Calculated properties

LAK on r2SCAN geometries predicts that MgZnO2 (Pmc21) with Sn on 12.5% of the Zn sites (2.6×10²¹ cm⁻³) (ordered alloy, periodic array of neutral dopants, at the undoped r2SCAN lattice, no spin-orbit coupling) (remark: not checked against measurements; the host is distorted throughout the cell) has a calculated mean energy of the lowest impurity band in the gap above the valence band edge of 0.09 eV, a calculated bottom of the lowest dopant-induced band in the gap, with respect to the VBM of -0.02 eV, a calculated E<sub>IB</sub>,top − E<sub>VBM</sub> for the lowest in-gap impurity band of 0.15 eV, a lowest gap impurity band occupation of 100 %, a localisation on the Sn atom of the lowest in-gap impurity band of 6 % and a tin-neighbour weight of the lowest impurity band in the gap of 20 %.
LAK on r2SCAN geometries gives SnO2 (P42/mnm) with Se on 1.04% of the O sites (5.7×10²⁰ cm⁻³) (periodic array of neutral dopants, at the undoped r2SCAN lattice, site symmetry m, no spin-orbit coupling) (remark: not checked against measurements; another form is close in energy, and other methods may prefer it) a calculated mean energy of the lowest impurity band in the gap above the valence band edge of 0.17 eV, a calculated bottom of the lowest dopant-induced band in the gap, with respect to the VBM of 0.12 eV, a calculated E<sub>IB</sub>,top − E<sub>VBM</sub> for the lowest in-gap impurity band of 0.23 eV, a lowest gap impurity band occupation of 100 %, a localisation on the Se atom of the lowest in-gap impurity band of 23 % and a selenium-neighbour weight of the lowest impurity band in the gap of 10 %.
r²SCAN gives orthorhombic Pmc2₁ MgZnO<sub>2</sub> with Ge at 2.6×10²¹ cm⁻³ on 12.5% of Zn sites (ordered alloy host, neutral periodic dopants, undoped r2SCAN lattice kept, Wyckoff site symmetry m, no SOC) (remark: not checked against measurements; the host is distorted throughout the cell; another form is close in energy, and other methods may prefer it) a calculated mean energy of the lowest impurity band in the gap above the valence band edge of 0.20 eV, a calculated bottom of the lowest dopant-induced band in the gap, with respect to the VBM of 0.06 eV, a calculated E<sub>IB</sub>,top − E<sub>VBM</sub> for the lowest in-gap impurity band of 0.29 eV, a lowest gap impurity band occupation of 100 %, a localisation on the Ge atom of the lowest in-gap impurity band of 8 % and a germanium-neighbour weight of the lowest impurity band in the gap of 22 %.
TASK on r2SCAN geometries predicts that Zn<sub>2</sub>SnO<sub>4</sub> (P<sub>4122</sub>) doped to 3.1×10²¹ cm⁻³ with Hf on the Zn sublattice (12.5% of sites) (periodic supercell, dopant charge state q = 0, site next to 6 O, undoped r2SCAN cell parameters, site point group 1, SOC not included) (remark: not checked against measurements; another form is close in energy, and other methods may prefer it) has a calculated mean energy of the lowest impurity band in the gap above the valence band edge of 0.17 eV, a calculated bottom of the lowest dopant-induced band in the gap, with respect to the VBM of 0.05 eV, a calculated E<sub>IB</sub>,top − E<sub>VBM</sub> for the lowest in-gap impurity band of 0.29 eV, a lowest gap impurity band occupation of 100 %, a localisation on the Hf atom of the lowest in-gap impurity band of 1 % and a hafnium-neighbour weight of the lowest impurity band in the gap of 9 %.
LAK on r2SCAN+rVV10 geometries gives Ru-doped 2H-WSe<sub>2</sub> (P63/mmc) with 4.17% of W sites substituted (6.7×10²⁰ cm⁻³) (layered bulk, q = 0 dopants in a periodic supercell, cell fixed at the host r2SCAN+rVV10 lattice, dopant site mm2, spin-orbit coupling not included) (remark: not checked against measurements; another form is close in energy, and other methods may prefer it) a calculated mean energy of the lowest impurity band in the gap above the valence band edge of 0.50 eV, a calculated bottom of the lowest dopant-induced band in the gap, with respect to the VBM of 0.42 eV, a calculated E<sub>IB</sub>,top − E<sub>VBM</sub> for the lowest in-gap impurity band of 0.54 eV, a lowest gap impurity band occupation of 100 %, a localisation on the Ru atom of the lowest in-gap impurity band of 19 % and a ruthenium-neighbour weight of the lowest impurity band in the gap of 11 %.